Calculated properties

At the r²SCAN+rVV10 level, FeCs<sub>5</sub>O<sub>4</sub> (Cmc2<sub>1</sub>, #36) (remark: the magnetic order is undecided) shows a max. atomic moment of 3.57 μ_B, a magnetisation μ<sub>0M</sub> of 0.00 T and a magnetic energy difference ΔE = E<sub>other</sub> − E<sub>FM</sub> (lowest-energy other order) of 0.0 meV per magnetic atom.